1. strained W–4Re (glide component −1%, normal component +0.5%): PBE in a virtual crystal unstable fault energy 2.08 J/m², tetragonal shear modulus C′ 166 GPa, Peierls stress 1.33 GPa